Simulation summary

hydrogen-terminated Si(001)-2×1 surface with SB steps in the rebonded configuration, reaction Si3H8(g) + H* → Si2H5* + SiH4(g) (exchange with a surface group; the molecule's Si atom gives one of its own H atoms to the leaving group, and takes the surface's) at a surface Si atom that is rebonded to a step, periodic surface cell, 4.73 nm²
functional: r2SCAN+rVV10
ΔE_ZPE of the intrinsic activation barrier (adsorbed state → TS): -0.03 eV
ZPE correction to the apparent activation barrier, measured from the separated reactants: -0.01 eV
ZPE contribution to the adsorption energy of the precursor state before reaction: 0.02 eV
ZPE contribution to the overall reaction energy, with reactants and products both at infinite separation: -0.01 eV

hydroxylated α-cristobalite SiO2(101) (4.9 OH/nm², single silanols), etch step (*CH2)2(*O)SiF + HF(g) → (*CH2)2SiF2 + *OH (HF breaking the Si-O back bond; CH2 in place of two of the site's O neighbours), supercell cross-section 1.63 nm²
functional: r2SCAN+rVV10
vibrational zero-point correction to ΔE‡ with respect to the pre-reaction adsorption complex: -0.03 eV
change in zero-point energy from the separated reactants to the transition state: 0.04 eV
zero-point contribution to the adsorption energy of the reactant: 0.08 eV
ZPE correction to ΔE_rxn (product relative to separated reactants): 0.10 eV